r²SCAN molecular dynamics predicts that the recoil ejection of Ge from the surface of Si0.5Ge0.5(100)-p(2×2) (clean, buckled dimers) (kick along the outward normal to the Ge atom, which has 2 Ge-Ge and 1 Ge-Si bonds to the surface and is outermost, 1.22 nm² cell at 0 K, one trajectory after a recoil of 7.518 eV) has a force pulling the Ge back (at 131.34 fs) of 0.89 eV/Å and a force pulling the Ge back (at 171.09 fs) of 0.45 eV/Å.